Calculated properties

crystal & system & theory & remark & ΔBE(F 1s) vs. F bonded to Mo in MoF6(g) [eV] \\
\hline
amorphous HfO2 with 6.7 F atoms/nm² & F atom (bonded to Mo, and to Hf of the surface; one of 3 alike) of intact adsorbed MoF6, coverage 0.84 per nm² & PBEsol ΔSCF on r2SCAN+rVV10 geometries & not checked against measurements; one small patch, and a learned potential made the glass; the surface is metastable, as it has a lower form; a bond of the surface opens & -2.45 \\